Simulation summary

| Compound | Symmetry | Method | Result |
|---|---|---|---|
| Sn6GeF16 | C2/c, No. 15 | HSE06 | calculated Eg (direct) 4.70 eV; calculated energy gap including spin-orbit interaction 4.69 eV; calculated lowest direct bandgap including spin-orbit interaction 4.69 eV |
| layered perovskite NaLaTiO4 | - | GW (G₀W₀@r²SCAN) | quasiparticle residue at the top of the valence band 0.75; QP weight at the CBM 0.76 |
| Rb2MnSc2S6 | C2/m | HSE06 | calculated Eg (direct) 1.35 eV |
| MoSb4O12 | I4/mmm, No. 139 | r²SCAN+U | electron band mass 0.48 mₑ |
| Zr2Ta4Sn3C3 | C2/c | r2SCAN | density of states at the Fermi energy 0.51 per eV per atom |
| Rb3NaMg2Br8 | P-3m1, No. 164 | r²SCAN+rVV10 | energy separation ΔE to the next valence band 0.01 eV |
| C6H8CdN10O4 | C2/c, No. 15 | r²SCAN+rVV10 | band gap pressure coefficient -90.7 meV/GPa; calculated volumetric deformation potential of the energy gap 1.65 eV; calculated hydrostatic deformation potential of the lowest direct gap (dE/d ln V) 1.62 eV; bulk modulus under hydrostatic loading 18.2 GPa |
| NdPdGe2 | Cmcm, No. 63 | r2SCAN | atomic volume 20.4 Å^3/atom |
| Y2Ni3AlGe4 | P-4m2, No. 115 | r2SCAN | imaginary dielectric function ε2 (interband only) at 3 eV 14; imaginary dielectric function ε2 (interband only) at 5 eV 13 |
| BaCa5Mg4 | P4/mmm, No. 123 | r2SCAN | shear modulus G 13.4 GPa; elastic modulus (E) 33.1 GPa; Poisson's coefficient ν 0.24; mass per unit volume 2.02 g/cm³; bulk modulus under hydrostatic loading 21.1 GPa; universal elastic anisotropy index 0.97 |
| Sc2RhPt | Fm-3m, No. 225 | r2SCAN | CIELAB lightness L* 72; a* 15; b* coordinate in CIELAB colour space 24; CIE 1976 a,b chroma 28 |
| HfOSCl6 | P21/c, No. 14 | r²SCAN+rVV10 | Cl 3p orbital occupancy per atom 5.3; centroid of the occupied Cl 3p PDOS (E_VBM = 0) -1.56 eV |
| Li2TiSiO5 | P4/nmm, No. 129 | r²SCAN shifted to the HSE06 gap | n(0) 1.80; high-frequency dielectric constant ε∞ 3.24; index of refraction n for 589 nm light 1.83; optical birefringence (λ → ∞) 0.086; Δn at 589 nm 0.090; Abbe no. 44 |
| RbPrSeS | R3m, No. 160 | r²SCAN+rVV10 | electron band mass 0.55 mₑ |
| PdPt5As | P4/mmm, No. 123 | r2SCAN | density of states at the Fermi energy including spin-orbit interaction 0.78 per eV per atom |
| Sr2PbMnO6 | P21/c, No. 14 | HSE06 | calculated energy band gap 1.63 eV |
| Ho3Ir3Ga8 | Immm, No. 71 | r2SCAN | density of states at the Fermi energy including spin-orbit interaction 0.43 per eV per atom |
| Ag2BeSnTe4 | I-42m, No. 121 | r²SCAN+rVV10 | imaginary dielectric function ε2 (interband only) at 3 eV 7.5; imaginary dielectric function ε2 (interband only) at 5 eV 10 |
| TiPdSi | Pnma, No. 62 | r2SCAN | B0 179 GPa |
| NiRuZnAl | Pmmm | r2SCAN | Ni 3d orbital occupancy per atom 9.0; centre of gravity of the occupied Ni 3d states with respect to the Fermi energy -1.56 eV; Ru 4d orbital occupancy per atom 7.8; centre of gravity of the occupied Ru 4d states with respect to the Fermi energy -2.22 eV; Zn 3d orbital occupancy per atom 9.9; centre of gravity of the occupied Zn 3d states with respect to the Fermi energy -7.08 eV |
| Ba2TiOF6 | Cc, No. 9 | r²SCAN shifted to the HSE06 gap | photon energy hν at the 1 per micron onset of direct absorption 5.89 eV; calculated excess of the optical onset over the energy gap 0.03 eV; photon energy hν at the 10 per micron onset of direct absorption 5.99 eV; coefficient of direct absorption for 589 nm light 0.00 per μm; theoretical maximum power conversion efficiency of a 0.5 μm thick solar cell from direct absorption 0.0 % |
| GaF3 | Cmcm | r2SCAN | effective mass of holes in the c direction 7.1 mₑ; b-axis hole effective mass 9.8 mₑ; hole effective mass along a 30 mₑ |
| Sc3Zr2S8 | C2/m, No. 12 | r2SCAN | unscreened Drude plasma energy 1.66 eV; minimum unscreened plasma energy over polarizations 0.96 eV; energy of the lowest plasmon mode 19.30 eV; percentage of solar radiation absorbed by an opaque slab 73 %; VLT (10 nm film) 58 %; width of the hyperbolic frequency range 0.19 eV |
| Cu3InSe4 | I-42m, No. 121 | r2SCAN | R at λ = 450 nm 18 %; R at λ = 550 nm 12 %; R at λ = 633 nm 3 %; R at λ = 650 nm 5 % |
| Na2UCl6 | P42/mnm | r²SCAN+U | n-type DOS effective mass 15 mₑ; Nc at 300 K 1.4e+21 per cm³; energy of the next same-spin conduction band above the lowest conduction band 0.00 eV; opposite-spin CB edge relative to the overall CB minimum 0.93 eV; hole effective mass mp* 32 mₑ; hole density-of-states effective mass 14 mₑ |
| CrPd2 | Pnma, No. 62 | r2SCAN | magnetization M 0.00 μB/atom |
| Y2Rh3PtGa4 | P-4m2, No. 115 | r2SCAN | intraband plasma frequency 4.50 eV; root-mean-square Fermi velocity 5.57 ×10⁵ m/s; ρλ 14.0 ×10⁻¹⁶ Ω m²; minimum unscreened plasma frequency 3.74 eV; Drude plasma energy (maximum over directions) 4.83 eV; best-axis ρλ 11.5 ×10⁻¹⁶ Ω m² |
| C17H18O5 | C2 | r²SCAN+rVV10 | C 2p orbital occupancy per atom 2.7; centroid of the occupied C 2p PDOS (E_VBM = 0) -5.00 eV; H 1s orbital occupancy per atom 0.7; centroid of the occupied H 1s PDOS (E_VBM = 0) -4.90 eV; O 2p orbital occupancy per atom 4.4; centroid of the occupied O 2p PDOS (E_VBM = 0) -4.05 eV |
| BaAl2S4 | P4/nbm, No. 125 | r²SCAN + SOC | spin-orbit-induced spin splitting in the valence band 0.00 meV; linear spin-splitting coefficient for holes 0.00 eV Å; spin splitting ΔCB 0.00 meV; k-linear conduction-band spin-splitting coefficient 0.00 eV Å |
| C16H16S2 | P21/c, No. 14 | r²SCAN+rVV10 | mean atoms-in-molecules (AIM) charge on C -0.06 e; mean atoms-in-molecules (AIM) charge on H 0.06 e; mean atoms-in-molecules (AIM) charge on S 0.05 e |
| Ca2NpVO6 | P21/c | r2SCAN | n-type DOS effective mass 1.7 mₑ; Nc at 300 K 5.4e+19 per cm³; energy of the next same-spin conduction band above the lowest conduction band 0.19 eV; opposite-spin CB edge relative to the overall CB minimum 0.69 eV; hole effective mass mp* 2.9 mₑ; hole density-of-states effective mass 4.6 mₑ |
| CaY2ZrN4 | P2/m, No. 10 | HSE06 | calculated energy band gap 0.44 eV |